Simulation summary

| compound | space group | theory | remark | mixing energy relative to PdCu and PtCu in the Pm$\bar{3}$m structure [meV/atom] |
|---|---|---|---|---|
| intermetallic PdPtCu$_2$ | P4/mmm | RPA@r2SCAN | doubtful: the cell and its end members may not have kept one structure | -29.93 |